formula & case & method & remark & result \\
\hline
clean Ru(0001) surface & reaction Ru(chd)(CO)3 → Ru(chd)(CO)3* (between the inhibitors; Ru(chd)(CO)3 = tricarbonyl(1,3-cyclohexadiene)ruthenium) at a full inhibitor layer of trimethoxy(propyl)silane (bound by Si(nPr)(OMe)3 → SiC6H15O3* + ½ H2; 1.9 per nm²), 1.57 nm² periodic slab, gas held at 10 Pa & transition-state theory on rev-vdW-DF2//r2SCAN+rVV10 & not checked against measurements; from a constrained structure, not a true saddle; the inhibitors move aside, over an unknown barrier; the top may be a constrained point on the way into the layer; with estimated vibrations & log10 of the net rate per site in s⁻¹ at 150 °C, ignoring competing reactions -14.7; log10 of the net rate per site in s⁻¹ at 250 °C, ignoring competing reactions -12.3; log10 of the net rate per site in s⁻¹ at 350 °C, ignoring competing reactions -10.7 \\
the aqueous cleavage of the Si-O bond of SiF3-OSi(OH)3 (a cluster model of SiO2) by F⁻ & 3 further explicit waters, etchant at 1 mol/L, an alternative to the lowest path found, associative path & ωB97M-V/C-PCM//B3LYP-D4 & this method missed its lab check; rough, as a constrained structure stands in for a saddle & Gibbs energy of activation at 25 °C taken as the largest increase from the reactants or any preceding minimum 57.0 kJ/mol \\
polar orthorhombic (Pca21) ZrO2 with In on 6.25% of the cation sites and Nb on 6.25% of the cation sites & stress-free, one quasi-random Zr28In2Nb2O64 cell, uniform polarization reversal with oxygen crossing the cation planes, through Pbcm & LDA & not checked against measurements & ferroelectric switching barrier 124.5 meV per formula unit; reaction energy of polarization switching, E_final − E_initial, without dopant rearrangement 1.1 meV per formula unit; P_s = ΔP/2 along the c axis 66.2 μC/cm² \\
gas-phase reaction AlH2(hmds) → AlH + SiMe3(NHSiMe3) & hmds: bis(trimethylsilyl)amido & ωB97M-V//PBE0-D3(BJ) & not checked against measurements & reaction enthalpy at 298 K 209.4 kJ/mol; G(products) − G(reactants) at 298 K and 1 bar 164 kJ/mol; G(products) − G(reactants) at 500 K and 1 bar 132 kJ/mol; G(products) − G(reactants) at 700 K and 1 bar 102 kJ/mol \\